Calculated properties

* gas-phase dissociative ionization e⁻ + Al(EtCp) → Al + EtCp⁺ + 2 e⁻: ωB97M-V//ωB97X-D3(BJ) (remark: not checked against measurements; a ground state's spin is unsure) 0 K thermochemical threshold energy 11.94 eV
* SH⁻ + SiF fragmentation channel in DEA to gaseous SiF(SH): B2GP-PLYP-D3(BJ)//ωB97X-D3(BJ) (remark: not checked against measurements) 0 K thermochemical threshold energy 1.50 eV
* the gas-phase dissociative ionization e⁻ + HfMe(OMe) → HfMe + OCH3⁺ (rearranged) + 2 e⁻: r2SCAN-D4//ωB97X-D3(BJ) (remark: not checked against measurements) 0 K thermochemical threshold energy 12.30 eV
* gas-phase DI channel e⁻ + GeClI2 → 2e⁻ + GeClI⁺ + I: r2SCAN-D4//ωB97X-D3(BJ) (remark: not checked against measurements) 0 K thermochemical threshold energy 10.43 eV
* TaCl2(OH)⁻ formation by electron attachment to gas-phase TaCl3(OH) with loss of a neutral chlorine atom: r2SCAN-D4//ωB97X-D3(BJ) (remark: not checked against measurements) 0 K thermochemical threshold energy 3.54 eV
* electron-induced dipolar dissociation of gaseous ZnCl(OH) into Cl⁻ and Zn(OH)⁺: CCSD(T)//ωB97X-D3(BJ) (remark: not checked against measurements) 0 K thermochemical threshold energy 9.64 eV
* gas-phase DI channel e⁻ + NbF2Cl → 2e⁻ + NbFCl⁺ + F: B2GP-PLYP-D3(BJ)//ωB97X-D3(BJ) (remark: not checked against measurements) 0 K thermochemical threshold energy 13.95 eV
* Cl⁻ production by DEA to gas-phase ZrCl3(NSi2H6) with ZrCl2(NSi2H6) as the neutral fragment: ωB97M-V//ωB97X-D3(BJ) (remark: not checked against measurements) 0 K thermochemical threshold energy 1.39 eV
* the gas-phase dissociative ionization e⁻ + SiF2Cl2 → SiF2Cl + Cl⁺ + 2 e⁻: ωB97M-V//ωB97X-D3(BJ) (remark: not checked against measurements) 0 K thermochemical threshold energy 17.98 eV
* gas-phase dissociative electron attachment e⁻ + GaMe2(PH3) → GaMe(PH3)⁻ + CH3: CCSD(T)//ωB97X-D3(BJ) (remark: not checked against measurements; a structure keeps a stray imaginary mode) 0 K thermochemical threshold energy 1.60 eV
* gas-phase ion-pair formation e⁻ + CMe2 → CMe⁺ + CH3⁻ + e⁻: PBE0-D3(BJ)//ωB97X-D3(BJ) (remark: not checked against measurements; a ground state's spin is unsure) 0 K thermochemical threshold energy 12.15 eV
* gas-phase dissociative electron attachment e⁻ + Ir(hfac)(cod) → Ir(hfac)⁻ + cod, cod: 1,5-cyclooctadiene, hfac: hexafluoroacetylacetonato: B2GP-PLYP-D3(BJ)//ωB97X-D3(BJ) (remark: not checked against measurements) 0 K thermochemical threshold energy 4.04 eV